We ran r2SCAN meta-GGA on a sheet of TlNbOBr4 [C2] (2 layers) and found that its E_vac − E_CBM is 5.5 eV.
When La₂Pd₆P(0001) surface [R-3m, no. 166] (11.3-Å-thick slab) is calculated with r2SCAN+SOC, the γ_surf is 1.0 J/m2.
When the Sn_Co[0] defect in Fe₂CoSn [F-43m, no. 216] (32-atom supercell, referenced to the pure elements) is calculated with PET-OMat-S (machine-learned potential), the formation energy is 2.6 eV.
We ran r2SCAN meta-GGA on the La_Sc defect in discandium carbide [P-3m1, no. 164] (1 of 18 replaced) and found that its a is 3.348 Å, its unit-cell edge length c is 5.700 Å, its average nearest-neighbor distance at the 3-coordinate dopant site is 2.576 Å and its relative change in volume per atom is 2.232 %.
When the Ta_Mo[0] defect in TaTiMo₂Al₁₂ [I4/mmm, no. 139] (32-atom supercell, referenced to the pure elements) is calculated with PET-OMat-S (machine-learned potential), the formation energy is -0.2 eV.
We ran HSE06 hybrid DFT on YSc₂Te₄(001) surface [C2/m, no. 12] (12.8-Å-thick slab) and found that its WF is 4.6 eV.
When Zr5AlPb2 [I4/mcm] is calculated with r2SCAN meta-GGA, the density of electronic states g(E) within roughly 0.4 eV on either side of the Fermi level is 0.883 states/eV per atom.
We ran r2SCAN meta-GGA on the Nᵢ[0] defect in Ba₂MgSbO₆ [Fm-3m, no. 225] (30-atom simulation cell) and found that its density of electronic states g(E) within roughly 0.4 eV on either side of the Fermi level is 0.081 states/eV per atom.